MgLa4Ag2Zn (R-3m) by PBEsol → DOS within ~0.2 eV of EF 1.135 states/eV per atom, Voigt–Reuss–Hill shear modulus 10.53 GPa, VRH-averaged elastic modulus E 29.52 GPa, C11 73.76 GPa, C12 48.25 GPa, C13 30.00 GPa
Ni2CoNb3Si3 (P3m1, no. 156), on the lattice of Hf3CoNi2Si3 by r²SCAN (remark: doubtful: the average over energy may be far from the value at the Fermi level itself, and can even change the other way) → DOS within ~0.2 eV of EF 0.456 states/eV per atom
Al2Mg6Sr (P4/mmm, no. 123), +1.5% biaxial strain in the (001) plane, other dimensions held by LDA (remark: doubtful) → DOS within ~0.2 eV of EF 0.406 states/eV per atom
nickel monosilicide (Pmmn, no. 59), +3.6% shear strain between [100] and [001] by vdW-DF-cx → DOS within ~0.2 eV of EF 0.281 states/eV per atom, average vF 5.825 10⁵ m/s